{"formula": "gaseous Cu(thd)", "case": "name: (2,2,6,6-tetramethyl-3,5-heptanedionato)copper", "xc": "r2SCAN-D4//ωB97X-D3(BJ)", "remark": "not checked against measurements", "vertical electron affinity [eV]": 0.46, "adiabatic electron affinity [eV]": 0.64, "anion vertical detachment energy [eV]": 1.27}
{"formula": "gaseous CuI2", "case": "name: copper diiodide", "xc": "CCSD(T)//ωB97X-D3(BJ)", "remark": "not checked against measurements; probably a little low, as the bonds to iodine come out too short", "vertical electron affinity [eV]": 4.25, "anion vertical detachment energy [eV]": 4.38}
{"formula": "gaseous AuF", "case": "name: gold monofluoride", "xc": "PBE0-D3(BJ)//ωB97X-D3(BJ)", "remark": "not checked against measurements", "vertical electron affinity [eV]": 2.09, "adiabatic electron affinity [eV]": 2.18, "anion vertical detachment energy [eV]": 2.42}
{"formula": "gaseous SnHI", "case": "name: hydridoiodotin", "xc": "ωB97M-V//ωB97X-D3(BJ)", "remark": "not checked against measurements; probably a little low, as the bonds to iodine come out too short", "vertical electron affinity [eV]": 1.41, "anion vertical detachment energy [eV]": 1.62}
{"formula": "gaseous TiCl2I", "case": "name: dichloroiodotitanium", "xc": "ωB97M-V//ωB97X-D3(BJ)", "remark": "not checked against measurements; probably a little low, as the bonds to iodine come out too short", "vertical electron affinity [eV]": 1.98, "anion vertical detachment energy [eV]": 2.79}
{"formula": "gaseous SnBr3I", "case": "name: tribromoiodotin", "xc": "PBE0-D3(BJ)//ωB97X-D3(BJ)", "remark": "not checked against measurements; probably a little low, as the bonds to iodine come out too short", "vertical electron affinity [eV]": 1.75, "anion vertical detachment energy [eV]": 3.39}
{"formula": "gaseous ZrI4", "case": "name: zirconium tetraiodide", "xc": "r2SCAN-D4//ωB97X-D3(BJ)", "remark": "not checked against measurements; probably a little low, as the bonds to iodine come out too short", "vertical electron affinity [eV]": 1.55, "anion vertical detachment energy [eV]": 2.01}
{"formula": "gaseous CuI", "case": "name: copper monoiodide", "xc": "PBE0-D3(BJ)//ωB97X-D3(BJ)", "remark": "not checked against measurements; probably a little low, as the bonds to iodine come out too short", "vertical electron affinity [eV]": 1.36, "anion vertical detachment energy [eV]": 1.53}
{"formula": "gaseous ZrI", "case": "name: zirconium monoiodide", "xc": "CCSD(T)//ωB97X-D3(BJ)", "remark": "not checked against measurements; a ground state's spin is unsure; probably a little low, as the bonds to iodine come out too short", "vertical electron affinity [eV]": 1.31}
{"formula": "gaseous TiCl3", "case": "name: titanium trichloride", "xc": "CCSD(T)//ωB97X-D3(BJ)", "remark": "not checked against measurements", "vertical electron affinity [eV]": 1.57, "adiabatic electron affinity [eV]": 1.96, "anion vertical detachment energy [eV]": 2.49}
{"formula": "gaseous Ni(acac)2", "case": "name: bis(acetylacetonato)nickel", "xc": "B2GP-PLYP-D3(BJ)//ωB97X-D3(BJ)", "remark": "not checked against measurements; the double hybrid and the other functionals disagree; a ground state's spin is unsure", "vertical electron affinity [eV]": 1.26, "adiabatic electron affinity [eV]": 1.59}
{"formula": "gaseous BHBr2", "case": "name: dibromoborane", "xc": "CCSD(T)//ωB97X-D3(BJ)", "remark": "not checked against measurements", "vertical electron affinity [eV]": 0.12, "adiabatic electron affinity [eV]": 0.58, "anion vertical detachment energy [eV]": 1.49}